Computed values

When an H atom (of a hydroxyl; nearest O at 1.002 and 1.64 Å; its O has In at 2.22 Å (which has 5 O), In at 2.26 Å (5 O), In at 2.27 Å (6 O)) at interstitial H (charge +1; as a hydroxyl; nearest metals In at 2.5 Å, In at 2.6 Å, In at 2.7 Å, In at 2.8 Å and Zn at 2.9 Å) in amorphous indium-zinc oxide (5:1 In:Zn) is calculated with HSE06 on r²SCAN geometries (remark: such values missed their lab check, which had only other elements; a learned potential made the glass), the C_Q (e²qQ/h) of ²H is 0.188 MHz and the electric field gradient asymmetry parameter is 0.06.
When an H atom (neighbours Zn at 1.59 Å (which has 3 O), Zn at 1.68 Å (3 O); nearest O at 2.43 and 2.61 Å) at interstitial H (charge -1; as H on metal; nearest metals Zn at 1.6 Å, Zn at 1.7 Å, Ga at 2.5 Å, Zn at 2.9 Å and Zn at 2.9 Å) in amorphous gallium-zinc oxide (1:2 Ga:Zn) is calculated with r²SCAN (remark: such values missed their lab check, which had only other elements; a learned potential made the glass; usually not the lowest form at this charge; includes a lasting rearrangement of the glass), the C_Q (e²qQ/h) of ²H is 0.079 MHz and the electric field gradient asymmetry parameter is 0.33.
When an H atom (neighbours Ga at 1.61 Å (which has 3 O), Zn at 1.67 Å (3 O); nearest O at 2.42 and 2.56 Å) at an O vacancy holding one H (charge +1; as H on metal; the missing O was bonded to 2 Ga and 1 Zn; nearest metals Ga at 1.5 Å, Ga at 2.1 Å, Zn at 2.3 Å, Ga at 3.3 Å and Ga at 3.4 Å) in amorphous gallium-zinc oxide (1:1 Ga:Zn) is calculated with HSE06 on r²SCAN geometries (remark: such values missed their lab check, which had only other elements; a learned potential made the glass), the C_Q (e²qQ/h) of ²H is 0.079 MHz and the electric field gradient asymmetry parameter is 0.45.